Calculations on a neutral Ti monovacancy (7-fold site) in Ti2Ni2Sn in P42/mnm, No. 136 (40-atom supercell, referenced to the pure elements) with HSE06 (remark: doubtful: it includes the strain energy of another functional's geometry) yield a defect formation energy of 3.29 eV.